Computed values

According to SevenNet-0 (machine-learned potential), C1 Se2 (#205) (remark: doubtful: it includes the strain energy of another functional's geometry) has an energy of formation of 0.7 eV/atom. At the DFT-r2SCAN level, Ir2 Ni1 Pt1 Si4 (#38) shows an energy of formation of -0.5 eV/atom. At the DFT-PBEsol level, La4GeAsSe2 (Imma) (Imma order with 46% unlike pairs) shows an energy of formation of -1.7 eV/atom. According to PET-OMat-S (machine-learned potential), Fe4 Ga1 N2 Zn1 (#187) (remark: doubtful: it relaxed to a cell whose proportions differ from the given one's by over 8%) has an energy of formation of -0.1 eV/atom. At the SevenNet-l3i5 (machine-learned potential) level, Fe2MnPt (Fm-3m) shows an energy of formation of -0.1 eV/atom. According to PET-OMAD-S (machine-learned potential), Se2 Te2 W1 Zr1 (#164) (remark: doubtful: it includes the strain energy of another functional's geometry) has an energy of formation of -0.5 eV/atom. According to r²SCAN+rVV10, Nb1 Pt2 S8 Sn1 (#10) has an energy of formation of -0.7 eV/atom. At the PET-OMat-S (machine-learned potential) level, Ag2CdSnTe4 (I-42m) shows an energy of formation of -0.2 eV/atom. According to DFT-r2SCAN, Ge2 O6 Sn1 (#162) has an energy of formation of -1.9 eV/atom. According to DFT-PBEsol, F6 Sr1 W1 (#149) has an energy of formation of -2.8 eV/atom. At the PET-MAD-S 1.6 (machine-learned potential) level, LaAgSe (P4/nmm) shows an energy of formation of -1.0 eV/atom. According to PET-OMat-S (machine-learned potential), Al1 Fe2 (#164) has an energy of formation of -0.2 eV/atom. According to DFT (LDA), Ge1 S1 Sb4 Te6 (#164) (remark: doubtful: it includes the strain energy of another functional's geometry) has an energy of formation of -0.1 eV/atom. According to RPA@r²SCAN, B4 Mg1 Sn1 (#191) has an energy of formation of 0.2 eV/atom. At the DFT (LDA) level, Co4 Ni3 Ru1 (#47) (remark: doubtful: it includes the strain energy of another functional's geometry) shows an energy of formation of 0.1 eV/atom. At the DFT (LDA) level, Mn1 O3 Zr1 (#161) (remark: doubtful: it includes the strain energy of another functional's geometry) shows an energy of formation of -2.8 eV/atom. According to RPA@r²SCAN, LaPt (P63/mmc) (remark: doubtful: it includes the strain energy of another functional's geometry) has an energy of formation of -1.1 eV/atom. Experiment gives LaPt (Cmcm) a formation enthalpy of -1.03 eV/atom (298 K, high temperature calorimetry). At the MACE-MPA-0 (machine-learned potential) level, Co3 Nb1 (#166) shows an energy of formation of -0.2 eV/atom. Experiment gives Co3 Nb1 (phase not stated) a formation enthalpy of -14.1 kcal/mol (298 K). At the DFT-HSE06 level, In1 Li1 Ni1 Zr1 (#129) (remark: doubtful: it includes the strain energy of another functional's geometry) shows an energy of formation of -0.2 eV/atom. At the DFT-PBEsol level, Ag2 Ge1 S1 Se3 Zn1 (#8) shows an energy of formation of -0.3 eV/atom. According to HSE06+D3(BJ), Hf1 S2 Se4 Ta2 (#156) (remark: doubtful: it includes the strain energy of another functional's geometry) has an energy of formation of -1.1 eV/atom. At the DFT-r2SCAN level, Ag2 Hg1 S2 Si1 Te2 (#5) shows an energy of formation of -0.3 eV/atom. According to TM, Cd1 Cr1 O2 (#166) (remark: doubtful: it includes the strain energy of another functional's geometry) has an energy of formation of -1.5 eV/atom. According to MACE-MPA-0 (machine-learned potential), Ba1 H1 Na1 O1 (#129) has an energy of formation of -1.4 eV/atom.